DFT results

crystal  functional  remark  transition-state energy relative to the adsorbed reactant [eV]
reaction NiO(Cp)* → Ni(Cp)* + O* on Ni(111)  RPBE//rev-vdW-DF2  the top lies below the separated reactants or products  -0.31
the reaction Ta(NH3)F3* → Ta(NH2)(HF)F2* on N-terminated ε-TaN(10-11)  RPBE//rev-vdW-DF2  the saddle has no imaginary mode on a rigid slab; a lower path, on which other bonds change too, may exist  2.01
dissociation step *B2 → 2 *B on the (110) facet of IrAl terminated by both Al and Ir  rev-vdW-DF2  this method missed its lab check  1.16
dissociation of adsorbed SiCl2F into SiClF* and Cl* on Si-terminated t-WSi2(112) (tetragonal)  RPBE//rev-vdW-DF2  the saddle has no imaginary mode on a rigid slab; the surface itself rearranges  0.47